DFT results

[revPBE] Ge₂SbGaTe₅ (space group P3m1): density of states within about 0.2 eV of the Fermi level = 0.259 states/eV per atom
[PBE+D3(BJ)] VSnS₄ (space group P2/m), +3% (100) biaxial strain, out-of-plane dimension fixed: density of states within about 0.2 eV of the Fermi level = 0.509 states/eV per atom, spin polarisation near the Fermi level = 60.15 %, largest spin moment on one atom = 0.849 μB, energy relative to the unstrained cell = 17.03 meV/atom, mean in-plane stress, positive in tension = 4.549 GPa
[DFT-PBE] R8 Sn: density of states within about 0.2 eV of the Fermi level = 0.226 states/eV per atom, energy relative to the diamond structure = 75.85 meV/atom
[revPBE] TaC (space group P63/mmc): density of states within about 0.2 eV of the Fermi level = 0.424 states/eV per atom, mean Fermi velocity = 6.251 10⁵ m/s
[DFT-PBE] YCl, sheet, +1.2% biaxial strain in its plane: density of states within about 0.2 eV of the Fermi level = 1.715 states/eV per atom
[vdW-DF-C09] ordered VS₀.₅Se₁.₅ (space group P3m1): density of states within about 0.2 eV of the Fermi level = 0.567 states/eV per atom, spin polarisation near the Fermi level = -35.70 %, largest spin moment on one atom = 0.795 μB
[DFT-r2SCAN] AsNbS₄ (space group Cm): density of states within about 0.2 eV of the Fermi level = 0.083 states/eV per atom
[DFT-r2SCAN] PtNiGeSi (space group Pm): density of states within about 0.2 eV of the Fermi level = 0.340 states/eV per atom
[TPSS] GeSi₃C₃Sn (space group R3m): density of states within about 0.2 eV of the Fermi level = 0.136 states/eV per atom
[vdW-DF-cx] Al₂B₃N₂P₃ (space group Cm): density of states within about 0.2 eV of the Fermi level = 0.119 states/eV per atom
[WC] CsCl-type NiAl: density of states within about 0.2 eV of the Fermi level = 0.408 states/eV per atom, mean Fermi velocity = 7.447 10⁵ m/s
[RPBE] AgAu2Ga (space group F-43m): density of states within about 0.2 eV of the Fermi level = 0.315 states/eV per atom, mean Fermi velocity = 9.936 10⁵ m/s